{"compound": "chalcopyrite CuInSe2", "space_group": "I-42d", "system": "+1.6% biaxial strain in the (110) plane", "method": "DFT (r2SCAN)", "lowest q = 0 optical phonon frequency ν_opt (minus sign if imaginary) [1/cm]": 59.10}
{"compound": "ZrSn2O6", "space_group": "P-31m", "method": "DFT (r2SCAN)", "lowest q = 0 optical phonon frequency ν_opt (minus sign if imaginary) [1/cm]": 106.2, "relative permittivity ε_r (electronic contribution, averaged over directions)": 4.326, "long-wavelength index of refraction (isotropic average)": 2.080, "birefringence n_∥ − n_⊥ relative to the optic axis": -0.057}
{"compound": "Si2CGe", "space_group": "Fmm2", "method": "DFT (r2SCAN)", "lowest q = 0 optical phonon frequency ν_opt (minus sign if imaginary) [1/cm]": 162.3}
{"compound": "Cs2MoO2S2", "space_group": "C2/c", "system": "-2.4% biaxial strain in the (001) plane", "method": "DFT (r2SCAN)", "lowest q = 0 optical phonon frequency ν_opt (minus sign if imaginary) [1/cm]": 26.28, "relative permittivity ε_r (electronic contribution, averaged over directions)": 3.288, "long-wavelength index of refraction (isotropic average)": 1.813}